Computed values

amorphous WO3 network, reaction W-O + HBr → W-Br + H-O of one molecule with one W-O bond, at one 1.7 Å bond picked for a low transition state, with the attacked W bonded to 5 O, and the leaving O to 1 W; r2SCAN+rVV10 (remark: a learned potential made the glass; its cells are open ones, with large voids; rough, as the saddle's unstable mode wasn't resolved; the attacked bond doesn't fully break); zero-point energy (ZPE) contribution to the transition state energy, referenced to the isolated molecule and the empty glass: 0.02 eV
amorphous La2Si2O7 network, reaction Si-O + NH3 → Si-NH2 + H-O of one molecule with one Si-O bond, at one 1.64 Å bond picked for a low product, with the attacked Si bonded to 4 O, and the leaving O to 1 Si and 2 La at angles of 86° and 165° to the bond; r2SCAN+rVV10 (remark: a learned potential made the glass; other bonds change too; rough, as the saddle's unstable mode wasn't resolved); zero-point energy (ZPE) contribution to the transition state energy, referenced to the isolated molecule and the empty glass: 0.12 eV
germanium (100)-(2×1) with a single bromine on each dimer atom, etch step (*Ge)2(*GeBr)GeBr + Cl(g) → (*Ge)2GeBrCl + *GeBr• (Cl• breaking the Ge-Ge dimer bond), 1.28 nm² cell; r2SCAN+rVV10 (remark: without the halogen atom's spin-orbit coupling); zero-point correction to the apparent activation barrier, measured from the separated reactants: 0.02 eV; ΔZPE_ads (before reaction): 0.01 eV; zero-point energy correction to the reaction energy, from separated reactants to product: 0.03 eV
clean (110) face of GaAs, reaction PH3(g) → PH2* + H* (dissociative adsorption; PH2 goes to the In atom and H to the As atom) at two bonded surface atoms (bare In and bare As), 1.35 nm² cell; r2SCAN+rVV10; ΔZPE of the transition state relative to the separated reactants: -0.05 eV; zero-point energy correction to the reaction energy from the separated reactants to the product: 0.02 eV
(110)-oriented silicon in which every top surface atom carries one F atom, etch step (*Si)(*SiF)2SiF + Cl(g) → (*Si)(*SiF)SiClF + *SiF• (Cl• breaking the Si-Si chain bond), 1.25 nm² cell; r2SCAN+rVV10 (remark: other bonds change too; the saddle covers only a later part of the step; the saddle may be that of another motion; without the halogen atom's spin-orbit coupling); ZPE(TS) − ZPE(separated reactants): 0.03 eV
amorphous Zn2SiO4 network, reaction Si-O + H2 → Si-H + H-O of one molecule with one Si-O bond, at one 1.6 Å bond picked as typical, with the attacked Si bonded to 4 O, and the leaving O to 1 Si and 2 Zn at angles of 96° and 149° to the bond; r2SCAN+rVV10 (remark: a learned potential made the glass; other bonds change too; reducing the cations instead may be far more favourable; the attacked bond doesn't fully break); zero-point energy (ZPE) contribution to the transition state energy, referenced to the isolated molecule and the empty glass: 0.10 eV; ΔE_ZPE for the reaction (starting from the free gas and the empty glass): 0.25 eV
amorphous Hf2Si2O5N2, reaction Si-N + H2 → Si-H + H-N of one molecule with one Si-N bond, at one 1.68 Å bond picked for a low transition state, with the attacked Si bonded to 2 O and 2 N, and the leaving N to 2 Si and 1 Hf at angles of 121° and 128° to the bond; r2SCAN+rVV10 (remark: a learned potential made the glass; other bonds change too; the attacked bond doesn't fully break); zero-point energy (ZPE) contribution to the transition state energy, referenced to the isolated molecule and the empty glass: 0.15 eV; ΔE_ZPE for the reaction (starting from the free gas and the empty glass): 0.25 eV
SrTiO3(001) (tetragonal phase, SrO termination, no adsorbates), etch step SF4(g) → F (on 2 Sr) + F (on 3 Sr and 1 Ti) + SF2 (on 2 O and 2 Sr), with the surface's Ti-O, Sr-O and Sr-O parted (SF4 breaking its S-F bond), 1.21 nm² cell; r2SCAN+rVV10 (remark: the saddle covers only a later part of the step); zero-point correction to the apparent activation barrier, measured from the separated reactants: -0.01 eV